Computed values

[r2SCAN+rVV10 with HSE06 band edges] As2Se3 [C2/m], interstitial Mg, with the pure elements as reservoirs (remark: a lower state may be missing; not checked against measurements): ΔHf (EF = E_VBM + Eg/2) = -1.56 eV, defect charge state q (EF at midgap) = 2 e
[r2SCAN (VASP)] GaP [F-43m], interstitial He at the intrinsic stacking fault on (111), charge 0 (remark: not checked against measurements): ΔE_seg, most favourable site in the fault, negative values favouring segregation = -0.225 eV
[LAK with a full core hole on r2SCAN geometries] amorphous InGaZnO4 of low density (5.24 g/cm³), O atom (neighbours Ga at 1.86 Å (which has 4 O), Ga at 1.86 Å (4 O), In at 2.11 Å (5 O)), defect-free, quenched sample 1, 1 eV broadening, energy scale calibrated to ZnO's measured peak (remark: such values missed their lab check; a learned potential made the glass): photon energy at which the O K-edge absorption cross section first reaches 0.25 Mb = 532.35 eV, E_centroid (O K-edge XAS, 528–548 eV) = 538.68 eV, 1st peak energy in O K-XANES (of 2 peaks) = 534.4 eV, photon energy of O K-edge absorption peak 2 of 2 = 538.1 eV
[PBE0-D3(BJ)//ωB97X-D3(BJ)] gas-phase DEA reaction CoI(CO)3 + e⁻ → Co(CO)3 + I⁻ (remark: not checked against measurements; a ground state's spin is unsure): thermodynamic energy threshold E_thr at 0 K = -0.55 eV
[DFT-r2SCAN] cubic aluminum arsenide [F-43m, No. 216], stretched along [110], otherwise unconstrained: lateral strain normal to both the tensile axis and [001] at 28.1% elongation = 0.2 %, lateral strain normal to both the tensile axis and [001] at 28.7% elongation = 0.1 %, lateral strain normal to both the tensile axis and [001] at 29.4% elongation = 0.0 %, lateral strain normal to both the tensile axis and [001] at 30% elongation = -0.1 %, lateral strain normal to both the tensile axis and [001] at 31.2% elongation = -0.3 %
[r2SCAN on r2SCAN+rVV10 geometries] TiSi2(001) (Strukturbericht C54, clean surface), surface Si atom (bonded to 3 Si and 4 Ti, and to Al of the adsorbate; 0.4 Å below the adsorbate-free surface's top heavy atom) beside intact adsorbed AlCl3, θ = 0.64 nm⁻² (remark: the thin slab distorts; the surface is metastable, as it has a lower form; at best metastable, as a reacted form is lower; a bond of the surface opens): ground-state Bader charge of Si = -0.94 e, Q_Bader of Si (final state, incl. core-hole charge) = -1.73 e
[rev-vdW-DF2] dissociation of adsorbed CH2C(CH2)NH into CH2C(CH2)N* and H* on Si-terminated CoSi2(111): d(N–H) at the transition state for the bond being cleaved = 1.51 Å, absolute value of the transition-state imaginary frequency, frozen slab = 1207 cm^-1, q_ads(TS), net Bader charge = -1.62 e, change in forward activation energy on including zero-point energy = -0.18 eV
[LAK on r2SCAN geometries] B-doped SiGe (F-43m, 6.25% of Si sites substituted, 1.5×10²¹ cm⁻³), long-range-ordered alloy, regularly spaced neutral dopants, constrained to the pristine r2SCAN cell, no SO coupling (remark: not checked against measurements): CBM-referenced L-valley energy of the dopant-free host = 0.450 eV, change from undoped to doped in the band-edge-referenced energy of the L conduction valley = -0.050 eV
[RPBE//r2SCAN+rVV10] H-terminated Si(111) (one H per top Si atom) with 2.6 H per nm² replaced by Br, reaction H(surface) + 1/2 Br2(g) → Br(surface) + 1/2 H2(g), 1.15 nm² supercell (remark: r2SCAN+rVV10 missed its lab check on metals): cumulative average reaction energy up to this coverage, starting from zero = -1.16 eV
[rev-vdW-DF2] (-111) face of bare monoclinic HfO2, ordered monolayer of the phosphonic acid C11H23O3P (R-PO(OH)2 → RPO3H* + H*, R = undec-10-enyl, H* on a surface anion), grafting density 2.29 molecules/nm², 1 per simulation cell (remark: this kind of calculation missed its lab check; protons moved, so the layer isn't quite the equation's product): monolayer thickness (top atom of the uncoated surface to top atom of the molecules, excluding H) = 8.3 Å
[r2SCAN+rVV10] otherwise clean Si(001)-2×1, with one Sn atom in the nearest like top site that isn't bonded to the site, reaction H* + H* → H2(g) (recombinative desorption) at neighbouring atoms of two dimers in one row (Si-H and Si-H), 2.36 nm² cell (remark: not checked against measurements; a bare dimer is flat rather than buckled in some state): net reaction energy to the desorbed, separated products = 1.90 eV, surface reaction energy excluding product desorption = 2.13 eV
[a collision-limit estimate on CCSD(T)//PBE0-D3(BJ)] the gas-phase reaction TaF3(OH)2 → TaF2(OH)2 + F (remark: not checked against measurements): log10 of the upper limit to the high-pressure-limit rate constant (s⁻¹) at 200 °C = -48.0, log10 of the upper limit to the high-pressure-limit rate constant (s⁻¹) at 300 °C = -36.6, log10 of the upper limit to the high-pressure-limit rate constant (s⁻¹) at 400 °C = -28.6
[RPA@PBEsol//r2SCAN+rVV10] SiCl4 on the bare aluminum (111) surface, 0.91 intact molecules per nm² (remark: not checked against measurements; at best metastable, as a reacted form is lower in r2SCAN+rVV10): E_slab+ads − E_slab − E_ads,free = -0.26 eV
[RPBE//rev-vdW-DF2] CH2CH adsorbed on Al-terminated RuAl(100) (remark: the same calculation in rev-vdW-DF2 missed its lab check): formation energy relative to CH4(g) and H2(g) = 2.57 eV
[optB88-vdW//r2SCAN+rVV10] a-SiO2 with a surface OH coverage of 4.1 per nm², reaction O-H* + MoOCl4 → O-MoOCl3* + HCl at a full inhibitor layer of ethanol (bound by EtOH + OH* → C2H5O* + H2O; 3.4 per nm²), less one molecule per cell,, surface cell area 1.45 nm² (remark: not checked against measurements; one patch of a glass that a learned potential made; the separated products may be too high; the slab has a lower form): overall reaction energy, separated reactants to separated products = -0.11 eV
[r2SCAN + spin-orbit coupling] rhombohedral Ni3Mg2P [R-3m, No. 166] (remark: not checked against measurements): ballistic-limit conductance per cross-sectional area, current crossing the (0001) plane = 1.00 ×10¹⁵ S/m², ballistic-limit conductance per cross-sectional area, current crossing the (10-10) plane = 0.540 ×10¹⁵ S/m², ballistic-limit conductance per cross-sectional area, current crossing the (11-20) plane = 0.529 ×10¹⁵ S/m², ballistic-limit conductance per cross-sectional area, current crossing the (10-11) plane = 0.587 ×10¹⁵ S/m², orientation-averaged ballistic conductance per unit area = 0.715 ×10¹⁵ S/m²